Calculated properties

rhombohedral K₃Sm₃HfS₈ in No. 166 by r2SCAN+rVV10 => nearest neighbours (Hf–S) 2.59 Å, nearest neighbours (Sm–S) 2.78 Å, nearest neighbours (K–S) 3.16 Å
rhombohedral Cs₃K₃CdCl₈ in No. 166 by r2SCAN+rVV10 => nearest neighbours (Cd–Cl) 2.68 Å, nearest neighbours (K–Cl) 3.09 Å, nearest neighbours (Cs–Cl) 3.39 Å
Tl2Ac2US6 in C2/m by r2SCAN+rVV10 => nearest neighbours (U–S) 2.72 Å, nearest neighbours (Ac–S) 2.96 Å, nearest neighbours (Tl–S) 3.18 Å
hexagonal Hf₃AlB₈ in No. 191 by r2SCAN => nearest neighbours (B–B) 1.79 Å, nearest neighbours (Al–B) 2.41 Å, nearest neighbours (Hf–B) 2.49 Å
monoclinic CuPS₃ in No. 12 by r2SCAN+rVV10 => nearest neighbours (P–S) 2.03 Å, nearest neighbours (Cu–S) 2.48 Å
monoclinic LiTlTiTe₃ in No. 11 by r2SCAN+rVV10 => nearest neighbours (Li–Te) 2.68 Å, nearest neighbours (Ti–Te) 2.72 Å, nearest neighbours (Tl–Te) 3.39 Å
monoclinic MnCoP₆ in No. 12 by r2SCAN => nearest neighbours (Co–P) 2.22 Å, nearest neighbours (P–P) 2.22 Å, nearest neighbours (Mn–P) 2.30 Å
Rb3Sr2NpSe6 in C2/m by r2SCAN+rVV10 => nearest neighbours (Np–Se) 2.79 Å, nearest neighbours (Sr–Se) 3.10 Å, nearest neighbours (Rb–Se) 3.37 Å